Simulation summary

With HSE06 hybrid DFT, we obtain for CdZn3SeTe3 (space group Amm2) (+0.5% biaxial strain in the (010) plane) a computed Eg of 1.75 eV.
With HISS, we obtain for hexagonal close-packed zinc (unrelaxed symmetry: Cmcm) a computed Eg of 0.00 eV. Experiment gives it a band gap of 0 eV (a metal, no gap).
With TM, we obtain for rhombohedral BaZnInSn (space group R3m) a computed Eg of 0.00 eV.
Calculations on hexagonal YScCSe (space group P6_3mc) with HSE06 hybrid DFT (remark: doubtful) yield a computed Eg of 0.38 eV.